Computed values

| Crystal | Symmetry | Method | Result |
|---|---|---|---|
| Sr2Au4In3Al intermetallic | P-4m2 | DFT (r2SCAN) | electrons per atom (filled shells, Al 3p) 2.4; band centre from the Fermi level (filled shells, Al 3p) -2.85 eV |
| PrPdHg intermetallic | P-62m | DFT (r2SCAN) | unscreened plasma energy of free electrons 3.48 eV; least unscreened plasma energy over polarisations 2.99 eV; lowest plasmon 7.02 eV; plasmonic quality −ε1/ε2 at 633 nm 0.09; sunlight absorbed by an opaque piece 41 %; daylight through a 10 nm film 31 % |
| ScHSe | P-6m2 | DFT (r2SCAN) | electron mass (in the ab plane) 0.69 m_e; electron mass (along c) 2.3 m_e |
| ordered Cs0.4Li0.6Br | C2/m | r2SCAN+rVV10 | elastic constant (C11) 31.3 GPa; elastic constant (C12) 16.3 GPa; elastic constant (C13) 12.9 GPa; elastic constant (C22) 27.4 GPa; elastic constant (C23) 9.1 GPa; elastic constant (C33) 30.0 GPa |
| Y5Pd2Sn intermetallic | I4/mcm | DFT (r2SCAN) | unscreened plasma energy of free electrons 1.95 eV; least unscreened plasma energy over polarisations 1.89 eV; lowest plasmon 12.81 eV; plasmonic quality −ε1/ε2 at 633 nm 0.21; sunlight absorbed by an opaque piece 45 %; daylight through a 10 nm film 36 % |
| Y2PdAg3 | Pmm2 | DFT (r2SCAN) | volume 21.6 Å³ per atom |
| Mg4NiGa intermetallic | C2/c | DFT (r2SCAN) | permittivity at 633 nm (ε1) -15; permittivity at 633 nm (ε2) 22 |
| SrReON2 | P1 | DFT (r2SCAN) | states at the Fermi level per eV per atom of its element (Sr 4d) 0.034; states at the Fermi level per eV per atom of its element (Re 5d) 0.45; states at the Fermi level per eV per atom of its element (O 2p) 0.065; states at the Fermi level per eV per atom of its element (N 2p) 0.13 |